First-principles data

| Compound | Symmetry | System | Method | Remark | kL (T = 200 K) [W/mK] | kL (T = 400 K) [W/mK] | kL (T = 600 K) [W/mK] |
|---|---|---|---|---|---|---|---|
| 4H-SiC | P6₃mc | point defect W_C, 4H, C(h) site, q = +2, W off-site in an interstitial-vacancy-like geometry, no phonon-carrier scattering, n_def = 1e20 cm⁻³, isotropic average | HSE06 (partly with r2SCAN force constants) + T-matrix and Boltzmann transport | the same calculation in r2SCAN missed its lab check on dopants that give free carriers; the defect's scattering is probably a little low; from a small supercell, whose images affect the defect strongly | 119 | 72.6 | 56.8 |